Computed values

formula & theory & result \\
\hline
P-4m2 InGaP2(112) [zincblende (110)] on P63/mmc MoSe2(0001) & r²SCAN+rVV10 & work of separation 0.277 J/m²; shortest distance across 3.36 Å; interface dipole 0.0621 eV \\
Cr (110)–tungsten carbide-structured TaN (10$\bar{1}$0) interface & r²SCAN+rVV10 & work of separation 3.38 J/m²; work of adhesion (at most twice the metal's surface energy) 3.38 J/m²; contact angle 85.5 degrees; spacing 1.78 Å \\